Simulation summary

crystal; space group; system; functional; remark; result
Ru; No. 194; free-standing 0.64 nm thick (0001) film, 3-atomic-layer slab, ordered Cl adsorption on the top side at a coverage of 7.9 × 10¹⁴ atoms/cm², conduction along [11-20] at 300 K; r2SCAN; "not checked against measurements; the adsorbed atoms are so close that they probably repel and overlap"; "ballistic conductance normalised to width 11.7 G₀/nm; ballistic conductance per unit cross-sectional area 1.42 ×10¹⁵ S/m²; ballistic conductance per unit area normalised by its bulk value 0.976; bulk-normalized conductivity (CRTA, same τ as bulk) 0.811; ballistic conductance relative to the clean film along the same crystal direction 0.871"
amorphous SiO2 surface model (OH coverage = 4.1 nm⁻²); -; band of the antisymmetric Si-Cl stretch of Cl bonded to Si (one mode per cell) at the reacting site before the step O-SiHCl2* + H2O → O-SiHCl(OH)* + HCl (earlier: SiHCl3 binds at O-H and loses Cl as HCl), cell covering 1.5 square nanometres; r2SCAN+rVV10; "such values missed their lab check in r2SCAN+rVV10; one small patch, and a learned potential made the glass; less sure, as it couples to atoms that were held"; "ω_harm 578 cm-1; ν̃_harm with H replaced by ²H 545 cm-1"
ZnInGaO4; R3m; Ti on In's site, ordered model, charge +1; r2SCAN; -; "on-site IFC of Ti (softest axis) 11.3 eV/Å²; on-site IFC of Ti (intermediate axis) 18.3 eV/Å²; largest eigenvalue of the on-site force-constant matrix of Ti 18.3 eV/Å²"
Al3Sc; Pm-3m; Co migration by the vacancy mechanism, on Al's site, paired with a vacancy of Al; PBEsol on r2SCAN geometries; -; Co magnetic moment in the lowest-energy configuration 0.0 μB
amorphous Si3N4 with 4.3 NH2 and 4.3 NH per nm²; -; SnCl4 adsorbed, 1.16 nm² cell; transition-state theory on ωB97M-V//r2SCAN+rVV10; "not checked against measurements; one patch of a glass that a learned potential made; the slab has a lower form"; "activation energy for molecular desorption from the Arrhenius equation at 250 °C 1.44 eV; log10 of the molecular desorption rate constant in s⁻¹ at 150 °C 0.7; log10 of the molecular desorption rate constant in s⁻¹ at 250 °C 4.0; log10 of the molecular desorption rate constant in s⁻¹ at 350 °C 6.2; log10 of the molecular desorption rate constant in s⁻¹ at 450 °C 7.8"
Er-doped tetragonal (P42/nmc) Hf0.5Zr0.5O2 with Er on 6.25% of cation sites and compensating vacancies on 1.56% of O sites; -; coherent with the (001) plane of the polar phase at 0% biaxial strain, in its own most stable orientation, one SQS supercell (Hf15Zr15Er2O63); LDA; "not checked against measurements; the tetragonal cell is distorted, and is tetragonal only on average"; "shortest pseudocubic lattice parameter 5.011 angstrom; median of the three pseudocubic lattice parameters 5.040 angstrom; longest pseudocubic lattice parameter 5.206 angstrom"
pair of neutral Ca and Mo atoms in vacuum; -; lowest-energy state found, with respect to the isolated atoms; scalar-relativistic CCSD(T); not checked against measurements; "V(r = 0.8 Å) 313.6 eV; V(r = 0.9 Å) 191.2 eV; V(r = 1 Å) 122.0 eV; V(r = 1.1 Å) 78.93 eV; V(r = 1.2 Å) 52.02 eV; V(r = 1.3 Å) 34.12 eV"
pair of neutral H and Cs atoms in vacuum; -; lowest-energy state found, classical scattering from the repulsive branch, Cs incident on H at rest, as a function of laboratory energy; scalar-relativistic r2SCAN; not checked against measurements; "cross-section for nuclear stopping at an energy of 13285 eV 278 eV Å²; cross-section for nuclear stopping at an energy of 39855 eV 370 eV Å²; cross-section for nuclear stopping at an energy of 132851 eV 440 eV Å²; cross-section for nuclear stopping at an energy of 398552 eV 426 eV Å²"
polar orthorhombic (Pca21) HfO2 with Ti on 6.25% of the cation sites; -; (111) film at -3% biaxial strain, one quasi-random Hf30Ti2O64 cell, uniform polarization reversal with the polar and spacer layers swapping roles; r2SCAN+rVV10; "this method missed its lab check; real films switch at far lower fields"; "intrinsic coercive field from the maximum slope of the switching path, forward 12.9 MV/cm; Ec,int from the path's maximum slope, backward direction 12.6 MV/cm"
Σ11(113)[1-10] symmetric tilt boundary in an fcc Rh bicrystal; -; -; RPBE; not checked against measurements; ideal work of separation 3.90 J m⁻²
gaseous Al(NEt2)3; -; name: tris(diethylamido)aluminium; B2GP-PLYP-D3(BJ)//ωB97X-D3(BJ); -; first vertical ionization energy 7.60 eV
adsorbed cyclo-CH2CH2CH2CH2CH2 on the (110) surface of tungsten; -; -; optB88-vdW//rev-vdW-DF2; the same calculation in rev-vdW-DF2 missed its lab check; "E_ads (negative if bound) -0.64 eV; formation energy relative to CH4(g) and H2(g) 2.84 eV"
germanium (space group Fd-3m) substitutionally doped with indium to 8.1×10²⁰ atoms/cm³ (1.85 atomic percent); -; periodic neutral impurities, r2SCAN lattice of the undoped host, spin-orbit coupling neglected, conduction band minimum taken at the L point; TASK on r2SCAN geometries; the same calculation in HSE06 missed its lab check; "shift of the absorption onset to higher energy on adding as many holes to the rigid bands of the undoped host 0.735 eV; Drude effective mass for an equal density of holes in the rigid bands of the undoped host 0.274 m0; ħω_p (unscreened, undoped host in the RBA, equal hole density) 2.02 eV"
surface-bound SiCl2F on silicon-terminated NiSi2(111); -; -; rev-vdW-DF2; this method missed its lab check; formation energy relative to HF(g), SiH4(g), HCl(g) and H2(g) -3.65 eV
Si(100)-(2×1), with one Cl on each dimer atom; -; reaction PH3 → PH2* + H* (opening one of the surface's Si-Si bonds), 1.18 nm² cell; optB88-vdW//r2SCAN+rVV10; r2SCAN+rVV10 missed its lab check on barriers; "barrier height measured from the adsorbed state 1.78 eV; transition-state energy referenced to the reactants at infinite separation 1.59 eV"
hydrogen interstitial defect in a-In-Zn-O, In/Zn = 1/5; -; simulation cell of 150 atoms, sample ID 5; DD-PBE0; "a learned potential made the glass; not checked against measurements"; "conduction band minimum minus the (+1/-1) transition level from the lowest formation energy over sites in each charge state (only the hydride included for -1) -0.57 eV; (+1/-1) charge transition level below the conduction band minimum, between the most stable site of each charge state -0.44 eV"